DFT results

| compound | symmetry | case | functional | remark | surface energy [J/m²] |
|---|---|---|---|---|---|
| Ta2Ru | P4/mmm | (110) surface, 9.0 Å film | r2SCAN+SOC | - | 2.6 |
| PbLaSbO6 | P312, #149 | (11-20) face, 8.2-Å-thick slab | DFT-PBEsol | - | 1.1 |
| Zn3Se2Te | P63mc, #186 | (10-10) face, 10.6-Å-thick slab | MACE-MPA-0 (machine-learned potential) | - | 0.2 |
| CaCl2-type PtO2 | - | (001) face, 6.3-Å-thick slab | LAK | doubtful: it includes the strain energy of another functional's geometry | 2.4 |
| Ga2Mg4N | I41/amd, #141 | (110) face, 7.5-Å-thick slab | PET-OMAD-S (machine-learned potential) | - | 1.1 |
| ZrYGe | P4/nmm, #129 | (100) face, 12.4-Å-thick slab | DFT-r2SCAN | - | 1.6 |
| NiPtFe2 | R-3m, #166 | (10-10) face, 6.8-Å-thick slab | PET-OMat-S (machine-learned potential) | - | 2.0 |
| YMnNiGe2 | I-4m2 | (100) surface, 8.0 Å film | DFT-r2SCAN | - | 1.6 |
| MgTi3O6 | R-3 | (11-20) surface, 10.3 Å film | r2SCAN+rVV10 | - | 1.6 |
| Hf4VN4 | I4/m | (100) surface, 10.3 Å film | DFT-HSE06 | doubtful: it includes the strain energy of another functional's geometry | 2.0 |
| VPd2NiGe2 | P-4m2 | (001) surface, 19.9 Å film | DFT-r2SCAN | doubtful: it includes the strain energy of another functional's geometry | 0.9 |
| PtRuP | F-43m, #216 | (110) face, 15.7-Å-thick slab | DFT-PBEsol | - | 2.0 |
| ZnCaP | C2/m, #12 | (110) face, 3.7-Å-thick slab | PBEsol+U | doubtful: it includes the strain energy of another functional's geometry | 1.0 |
| CePdIn4 | Cmcm | (110) surface, 4.4 Å film | PBEsol+D3(BJ) | doubtful: it includes the strain energy of another functional's geometry | 1.4 |
| IrB | Pnma, #62 | (010) face, 3.8-Å-thick slab | DFT-HSE06 | doubtful: it includes the strain energy of another functional's geometry | 2.4 |
| RuNb2 | I4/mmm, #139 | (001) face, 4.8-Å-thick slab | MACE-MPA-0 (machine-learned potential) | - | 2.4 |
| Zr5S2 | C2/c | (001) surface, 6.4 Å film | DFT-r2SCAN | - | 1.6 |
| Ni4Pt5Co | P4/mmm, #123 | (110) face, 5.7-Å-thick slab | SevenNet-0 (machine-learned potential) | - | 2.2 |
| ordered Ga0.75Al0.25P0.5Sb0.5 | R3m, #160 | (11-20) face, 10.2-Å-thick slab | DFT-PBEsol | - | 0.6 |
| Zn3Cu2PtHf3 | P-62m, #189 | (10-10) face, 17.7-Å-thick slab | DFT-r2SCAN | - | 2.2 |
| PdRhAs | P4/nmm, #129 | (100) face, 7.7-Å-thick slab | r2SCAN+D3(BJ)-ATM | - | 1.6 |
| HfMoO4 | I41/amd | (110) surface, 5.3 Å film | PET-OMat-S (machine-learned potential) | - | 1.7 |
| NiPdCo | C2/m, #12 | (100) face, 21.3-Å-thick slab | DFT-r2SCAN | - | 1.9 |
| PtCs2F4Cl2 | I4/mmm, #139 | (100) face, 13.9-Å-thick slab | DFT-HSE06 | - | 0.1 |
| Pt2NiGe4 | R-3m | (11-20) surface, 9.8 Å film | MACE-MPA-0 (machine-learned potential) | - | 0.9 |
| MnKF3 | P21/m, #11 | (100) face, 8.8-Å-thick slab | DFT-PBEsol | not the ground state | 0.4 |
| Au2GeBi2 | P-1, #2 | (100) face, 7.9-Å-thick slab | DFT-PBEsol | - | 0.5 |
| InAgTi | C2/m, #12 | (100) face, 14.3-Å-thick slab | HSE12 | doubtful: it includes the strain energy of another functional's geometry | 1.1 |
| AlRu3Nb2 | P4/mmm, #123 | (110) face, 8.8-Å-thick slab | optB86b-vdW | doubtful: it includes the strain energy of another functional's geometry | 2.4 |
| GaMnNi2 | I4/mmm, #139 | (100) face, 5.6-Å-thick slab | WC | doubtful: it includes the strain energy of another functional's geometry | 2.3 |
| ordered In0.25Ga0.75 | I4/mmm, #139 | (100) face, 6.1-Å-thick slab | DFT-r2SCAN | - | 0.5 |
| Mg5Zr4 | I4/mmm | (100) surface, 9.8 Å film | SevenNet-l3i5 (machine-learned potential) | - | 0.9 |